compound  system  functional  remark  log₁₀ of the uptake selectivity ratio, TiSi2(001) over SiO2, at 150 °C  log₁₀ of the uptake selectivity ratio, TiSi2(001) over SiO2, at 250 °C  log₁₀ of the uptake selectivity ratio, TiSi2(001) over SiO2, at 350 °C
bare C54-TiSi2(001) vs. a-SiO2 (4.1 OH/nm²)  initial uptake of tetrakis(dimethylamido)molybdenum with no inhibitor, at 10 Pa precursor  transition-state theory on optB88-vdW//r²SCAN+rVV10 (no better than guessing on published processes)  r2SCAN+rVV10 missed its lab check on sticking probabilities; first steps on ideal surfaces, not a film's selectivity; one patch of a glass that a learned potential made; the slab has a lower form; this approach missed its lab check on selectivity; uptake on SiO2 may be too high; uptake on TiSi2(001) may be too high  0.0  0.0  0.0